DFT results

With r²SCAN, we obtain for Cu on Ru's site in amorphous Ru37Ta37N26 (mean over sites) (remark: not checked against measurements; a learned potential made the glass; only 1 site gave a value; sites were chosen for an easy hop of the host's atom) an Eb(solute–V_Ru), neighbouring pair, positive for attraction of 0.25 eV and a vacancy-hop activation energy relative to Ru self-diffusion (migration barrier difference minus binding energy) of -1.20 eV.
With RPBE on r²SCAN geometries, we obtain for In substituted at the Ru position in non-crystalline Ru50Ta50 (site-averaged) (remark: not checked against measurements; a learned potential made the glass; only 1 site gave a value; sites were chosen for an easy hop of the host's atom) an Eb(solute–V_Ru), neighbouring pair, positive for attraction of 0.27 eV and a migration barrier into a neighboring Ru vacancy of 0.53 eV.
With PBEsol on r²SCAN geometries, we obtain for Rh substituted at the Ru position in non-crystalline Ru72B28 (site-averaged) (remark: not checked against measurements; a learned potential made the glass; sites were chosen for an easy hop of the host's atom) an Eb(solute–V_Ru), neighbouring pair, positive for attraction of 0.09 eV and a migration barrier into a neighboring Ru vacancy of 0.57 eV.
Calculations on W substituted at the Ru position in non-crystalline Ru72B28 (site-averaged) with PBEsol on r²SCAN geometries (remark: not checked against measurements; a learned potential made the glass; sites were chosen for an easy hop of the host's atom) yield an Eb(solute–V_Ru), neighbouring pair, positive for attraction of 0.08 eV.
Calculations on Au substituted at the Ru position in non-crystalline Ru37Ta37N26 (site-averaged) with r²SCAN (remark: not checked against measurements; a learned potential made the glass; only 2 sites gave a value; sites were chosen for an easy hop of the host's atom) yield an Eb(solute–V_Ru), neighbouring pair, positive for attraction of 0.01 eV.
Calculations on Rh substituted at the Ru position in non-crystalline Ru50Zr50 (site-averaged) with PBEsol on r²SCAN geometries (remark: not checked against measurements; a learned potential made the glass; sites were chosen for an easy hop of the host's atom) yield an Eb(solute–V_Ru), neighbouring pair, positive for attraction of -0.01 eV and a migration barrier into a neighboring Ru vacancy of 0.95 eV.
Calculations on Y substituted at the Ru position in non-crystalline Ru50Ta50 (site-averaged) with PBEsol on r²SCAN geometries (remark: not checked against measurements; a learned potential made the glass; only 2 sites gave a value; sites were chosen for an easy hop of the host's atom) yield an Eb(solute–V_Ru), neighbouring pair, positive for attraction of 1.05 eV.
Calculations on Cu substituted at the Ru position in non-crystalline Ru70Ta30 (site-averaged) with PBEsol on r²SCAN geometries (remark: not checked against measurements; a learned potential made the glass; sites were chosen for an easy hop of the host's atom) yield an Eb(solute–V_Ru), neighbouring pair, positive for attraction of 0.09 eV and a migration barrier into a neighboring Ru vacancy of 0.27 eV.
Calculations on Mo substituted at the Ru position in non-crystalline Ru70Ta30 (site-averaged) with RPBE on r²SCAN geometries (remark: not checked against measurements; a learned potential made the glass; some hops differ from the host atom's; sites were chosen for an easy hop of the host's atom) yield an Eb(solute–V_Ru), neighbouring pair, positive for attraction of 0.13 eV.
With RPBE on r²SCAN geometries, we obtain for Mg substituted at the Ru position in non-crystalline Ru50Ta50 (site-averaged) (remark: not checked against measurements; a learned potential made the glass; only 1 site gave a value; sites were chosen for an easy hop of the host's atom) an Eb(solute–V_Ru), neighbouring pair, positive for attraction of 0.06 eV and a migration barrier into a neighboring Ru vacancy of 0.47 eV.
Calculations on Re substituted at the Ru position in non-crystalline Ru50Ta50 (site-averaged) with r²SCAN (remark: not checked against measurements; a learned potential made the glass; only 2 sites gave a value; sites were chosen for an easy hop of the host's atom) yield an Eb(solute–V_Ru), neighbouring pair, positive for attraction of -0.20 eV and a migration barrier into a neighboring Ru vacancy of 0.70 eV.
With PBEsol on r²SCAN geometries, we obtain for Rh substituted at the Ru position in non-crystalline Ru46W28N26 (site-averaged) (remark: not checked against measurements; a learned potential made the glass; only 2 sites gave a value; sites were chosen for an easy hop of the host's atom) an Eb(solute–V_Ru), neighbouring pair, positive for attraction of 0.12 eV.
With RPBE on r²SCAN geometries, we obtain for Ta substituted at the Ru position in non-crystalline Ru37Ta37N26 (site-averaged) (remark: not checked against measurements; a learned potential made the glass; some hops differ from the host atom's; only 2 sites gave a value; sites were chosen for an easy hop of the host's atom) an Eb(solute–V_Ru), neighbouring pair, positive for attraction of 0.21 eV.
Calculations on Ag substituted at the Ru position in non-crystalline Ru70Ta30 (site-averaged) with r²SCAN (remark: not checked against measurements; a learned potential made the glass; only 2 sites gave a value; sites were chosen for an easy hop of the host's atom) yield an Eb(solute–V_Ru), neighbouring pair, positive for attraction of 0.25 eV and a migration barrier into a neighboring Ru vacancy of 0.14 eV.
With r²SCAN, we obtain for W substituted at the Ru position in non-crystalline Ru50Zr50 (site-averaged) (remark: not checked against measurements; a learned potential made the glass; some hops differ from the host atom's; sites were chosen for an easy hop of the host's atom) an Eb(solute–V_Ru), neighbouring pair, positive for attraction of -0.41 eV.
With r²SCAN, we obtain for Ir substituted at the Ru position in non-crystalline Ru72B28 (site-averaged) (remark: not checked against measurements; a learned potential made the glass; sites were chosen for an easy hop of the host's atom) an Eb(solute–V_Ru), neighbouring pair, positive for attraction of 0.07 eV and a migration barrier into a neighboring Ru vacancy of 0.77 eV.